Computed values

PBEsol predicts that the (010) surface of CrNb2CN2 (Imm2) (8.6 Å film) has a vacuum work function of 3.54 eV.

PBEsol predicts that a (110) film of FePt (≈11-Å-thick layer, film plane {100} in the underlying cubic frame, outermost Fe exchanged for Si) has a vacuum work function of 4.90 eV.

As measured, Au (Fm-3m) has a work function of 5.2 eV (clean surface, UPS). PBE+D3(BJ) predicts that a (311) slab of face-centered cubic Au (13.8 Å thick film) has a vacuum work function of 5.05 eV.

optB86b-vdW predicts that a sheet of ClCo2I3 (remark: doubtful) has a vacuum work function of 5.75 eV.

PBEsol gives the (110) surface of IrCo2Ag (Pmmm) (6.4 Å film) a vacuum work function of 5.09 eV.

PBEsol gives a (100) slab of orthorhombic GePt2Si (Pmn21, orthorhombic) (9.1 Å thick film) a vacuum work function of 4.94 eV.

PBEsol gives a (001) slab of B20 MnSi (6.8 Å thick film) a vacuum work function of 4.37 eV.

r2SCAN predicts that a sheet of Ga2AsI (Cm) (2 layers) (remark: doubtful) has a vacuum work function of 4.41 eV.